Computed values

Formula, Symmetry, System, Theory, Remark, Result
BiRuNb, "I4mm, No. 107", -, r2SCAN+rVV10, -, enthalpy of formation -0.10 eV/atom
RhMgAs, "Pnma, No. 62", -, r²SCAN, -, net spin moment 0.00 μB/atom
Rb2CsBN2, "I4/mmm, No. 139", -, r2SCAN+rVV10, -, net spin moment 0.00 μB/atom
MgSeO3, "R-3, No. 148", (0001) slab, band alignment in G0W0 (on r2SCAN's bands), -, G₀W₀ ionisation potential (IP) 7.55 eV; depth of the G0W0 quasiparticle conduction band edge below the vacuum level 0.51 eV
MgCu2GeO4, "C2/c, No. 15", -, r²SCAN, -, electronic dielectric permittivity εel (r2SCAN meta-GGA) 5.25
ordered AlSb0.5As0.5, "I-42d, No. 122", (110) slab, "HSE06, with the vacuum from r2SCAN+rVV10", -, IP_HSE06 5.45 eV; EA (HSE06) 3.62 eV
"TaC on 2.5 nm HfO2 and 0.5 nm SiO2, oxygen plane with 3 N, contact plane with 2 Hf", -, -, LDA, -, threshold voltage (Vt) -0.0736 V; decimal logarithm of the gate-oxide leakage current density -4.10 A/cm²; effective work function (EWF) 4.13 eV; work of separation W_sep 7.81 J m-2
AlSrLi3O4, "P1, No. 1", -, "PBEsol, at the ground state's structure", -, predicted Ce³⁺ 5d level position below the host CBM 1.35 eV
Mg2Sc, "Cmcm, No. 63", -, r²SCAN, the magnetic order is undecided, maximum local moment m_max 0.32 μB; net magnetization 0.08 T; unsigned degree of spin polarisation at EF 13 %; energy change from FM to the most stable non-FM ordering 0.0 meV per magnetic atom
Nb7HfB8S8, "P3m1, No. 156", -, r²SCAN, -, mass density 5.50 g/cm³; E_coh 6.25 eV/atom; DOS(EF) 0.19 per eV per atom
magnesium–arsenic defect pair in the Al8Ga28N36 lattice, -, -, "HSE06 level and multiphonon plus radiative capture, with detailed balance", -, peak temperature in deep level transient spectroscopy 797 K
CsLuTe2, P-3m1, -, r2SCAN+rVV10, -, bulk modulus (K) 32 GPa; modulus of rigidity 19 GPa; elastic modulus 47 GPa